- GaCoGe (space group P4/nmm), Au at the Co position, 1-in-8 replacement: MACE-MPA-0 (machine-learned potential) substitution energy 1.37 eV
- PdCo<sub>4</sub>Zr (space group F-43m), neutral C in an interstitial position, 24-atom supercell: DFT (PBEsol) electronic DOS in a window of about ±0.4 eV centered on the Fermi energy 1.239 states/eV per atom, spin polarisation of the electronic states near the Fermi level -55.66 %, total spin magnetic moment of the cell 18.64 Bohr magnetons, highest spin magnetic moment among all atomic sites 1.553 Bohr magnetons